amorphous SiO$_{2}$ with 4.1 OH/nm², reaction Mo(CO)6 → Mo(CO)5* + CO at a full inhibitor layer of (dimethylamino)trimethylsilane (bound by SiMe3(NMe2) + H* → SiC3H9* + C2H7N; 2.8 per nm²), 1.45 nm² cell, gas at 10 Pa
functional: transition-state theory on ωB97M-V//r2SCAN+rVV10
remark: not checked against measurements; one patch of a glass that a learned potential made; the slab has a lower form; with estimated vibrations
Arrhenius activation energy of the reaction from the adsorbed state at 250 °C: 1.91 eV
common logarithm of the forward reaction rate coefficient (per second, from the adsorbed state) at 250 °C: -6.3
log k$_{b}$ (base 10, backward reaction, s⁻¹) at 250 °C: 5.6
base-10 logarithm of the reactive sticking coefficient, 250 °C: -18.1